{"compound": "orthorhombic Mg2NiO4", "space_group": "Imma", "method": "BEEF-vdW", "remark": "doubtful: the gap is so narrow that the bands may be crossed or inverted", "computed Eg [eV]": 0.11}
{"compound": "InGa2BSb4", "space_group": "P-4m2", "method": "HSE12", "computed Eg [eV]": 0.46}
{"compound": "rhombohedral HfSe6Sn2", "space_group": "R-3", "system": "under biaxial strain of -2% in the (0001) plane", "method": "r²SCAN+D3(BJ)", "ΔE vs. the undeformed cell [meV atom⁻¹]": 8.840, "average in-plane normal stress (+ tensile, − compressive) [GPa]": -2.739}
{"compound": "ScGa2InN4", "space_group": "Pmm2", "method": "HSE06", "computed Eg^dir [eV]": 2.452, "optical transition energy (median) [eV]": 7.630}
{"compound": "orthorhombic Fe4Se5", "space_group": "Cmcm", "method": "PBEsol", "remark": "not the ground state", "mean atomic volume [A^3/atom]": 15.5}
{"compound": "monoclinic Pb7STe6", "space_group": "C2/m", "method": "PBEsol", "computed Eg^dir [eV]": 0.510}
{"compound": "Sc3BiTe5Se", "space_group": "P21/m", "method": "MACE-MPA-0 (machine-learned potential)", "minimum optical phonon frequency ω_min at the Γ point (imaginary modes negative) [cm-1]": 23.79}
{"compound": "monoclinic B3CFeMn3", "space_group": "Pm", "system": "(001)-plane biaxial strain: +2.4%, cell clamped out of plane", "method": "HSE06", "remark": "doubtful: it relaxed to a cell whose proportions differ from the given one's by over 8%", "net magnetic moment μ [μB per atom]": 1.55}